When ordered In<sub>0.5</sub>Ga<sub>0.5</sub>S<sub>0.75</sub>Te<sub>0.25</sub> [Cm] is calculated with PBE+D3(BJ), the average electron effective mass is 0.15 m0. When GdSc2InO6 [P-3m1] is calculated with r2SCAN, the average electron effective mass is 0.69 m0. When ordered Sn<sub>0.25</sub>Si<sub>0.5</sub>Ge<sub>0.25</sub>O<sub>2</sub> [Pmmm] is calculated with PBEsol, the average electron effective mass is 0.29 m0. We ran PBE on La<sub>3</sub>LuO<sub>6</sub> [Cm] and found that its average electron effective mass is 2.37 m0. When ordered Sn<sub>0.5</sub>Si<sub>0.25</sub>Ge<sub>0.25</sub>O<sub>2</sub> [Pm] is calculated with PBE, the average electron effective mass is 0.22 m0. We ran r2SCAN+D3(BJ) on a sheet of Sn2S3Se [C2/m] (1 layer) and found that its average electron effective mass is 0.36 m0. We ran r2SCAN on CdInGaSe<sub>4</sub> [I-4] and found that its average electron effective mass is 0.15 m0. We ran LDA on Sc3GaN4 [C2/m] and found that its average electron effective mass is 0.32 m0.